Calculated properties

Compound & Functional & Remark & Result \\
\hline
cubic Ni$_{3}$Si(100) on an orthorhombic NiGe(001) substrate & r²SCAN+rVV10 & - & work of separation W$_{sep}$ 4.03 J/m²; closest atomic contact across the interface 2.31 Å; contact potential difference (CPD) 0.42 eV \\
orthorhombic Ru$_{5}$Si$_{3}$(110) on an orthorhombic MoO$_{3}$(100) substrate & r²SCAN+rVV10 & this method failed a lab check: work of separation & work of separation W$_{sep}$ 1.58 J/m² \\
hexagonal NbGe$_{2}$(10$\bar{1}$0) on a cubic InP(110) substrate & r²SCAN+rVV10 & this method failed a lab check: work of separation & work of separation W$_{sep}$ 1.55 J/m² \\
monoclinic AlNbO$_{4}$(110) on an orthorhombic Y$_{3}$TaO$_{7}$(100) substrate & r²SCAN+rVV10 & - & work of separation W$_{sep}$ 1.24 J/m²; closest atomic contact across the interface 1.90 Å; interface dipole 1.47 eV \\
P-6m2 WN(10-10) on Fm-3m TiC(100) & r²SCAN+rVV10 & - & work of separation W$_{sep}$ 0.69 J/m²; closest atomic contact across the interface 2.57 Å; contact potential difference (CPD) 0.42 eV \\
cubic Pd$_{16}$S$_{7}$(110) on an orthorhombic TaB(001) substrate & r²SCAN+rVV10 & - & work of separation W$_{sep}$ 3.89 J/m²; closest atomic contact across the interface 2.07 Å; contact potential difference (CPD) 1.27 eV \\
cubic VN(100) on a cubic BAs(110) substrate & r²SCAN+rVV10 & this method failed a lab check: work of separation & work of separation W$_{sep}$ 1.01 J/m² \\
Al$_{3}$Sc(111) on Ti-terminated Ti$_{3}$AlC$_{2}$(0001) (312 MAX structure) & r²SCAN+rVV10 & - & work of separation W$_{sep}$ 3.60 J/m²; work of adhesion (capped at twice the metal surface energy) 3.00 J/m²; contact angle 0 degrees; metal–substrate distance 2.47 Å \\